DFT results

## cubic zinc monosulfide, zinc-site copper (CuZn), charge -1, atom: Zn with 4 S at 2.30 to 2.35 Å, 3.8 Å from the defect
r2SCAN ΔSCF results
remark: such values missed their lab check, which had only other elements
core-level Zn 2p binding-energy shift (relative to the perfect crystal): -0.47 eV
initial-state part of the Zn 2p shift (relative to the perfect crystal): -0.46 eV
final-state (screening) part of the Zn 2p shift (relative to the perfect crystal): -0.01 eV